Simulation summary

CaMnBr5Cl (space group P1, No. 1) / MS0 (remark: doubtful: it includes the strain energy of another functional's geometry) / formation energy from the elements: -1.36 eV per atom
BaSrPt2Ga2 (space group P-3m1) / HSE06 / N(E) within ~0.2 eV of EF: 0.535 states/eV per atom
cadmium mercury zinc telluride Cd2HgZnTe4 (space group Amm2, No. 38) / TASK / orientationally averaged effective hole mass (harmonic average): 0.227 m₀
Cs2Pb2I4ClBr (space group Amm2, No. 38) / r2SCAN (remark: doubtful: the cell and its end members may not have kept one structure) / alloy formation enthalpy from the Amm2 parent compounds Cs2Pb2Cl5Br and Cs2Pb2I5Br: 6.670 meV atom⁻¹
AgInAt4 (space group I-4, No. 82) / PBEsol / formation energy from the elements: -0.44 eV per atom
10H-ZnS (space group P63mc, No. 186), (0001) in-plane biaxial strain of -1.6% / HSE06 / calculated lowest direct band-gap energy E_dir: 3.439 eV [lab value: unstrained ZnS (sphalerite, F-43m): band gap 3.6 eV]
MnFe2Ga3 intermetallic (space group Cmmm, No. 65) / MACE-MPA-0 (machine-learned potential) / volume per atom: 13.3 Å³ per atom
HfRuIrAl intermetallic (space group F-43m, No. 216), in the unit cell of TiRuIrAl / HSE06 / minimum optical phonon frequency ω_min at the Γ point (imaginary modes negative): 214.1 cm⁻¹